1. Ga4BPAs4 (space group Imm2): PET-MAD-S 1.6 (machine-learned potential) bulk modulus B 76 GPa
2. AuK₅O₂Se (space group P4/mmm): DFT-PBEsol bulk modulus B 27 GPa
3. Sr4SiGe3 (space group Cm): DFT (r2SCAN) bulk modulus B 43 GPa
4. Cs₂H₆Pd (space group Fm-3m): SOGGA bulk modulus B 14 GPa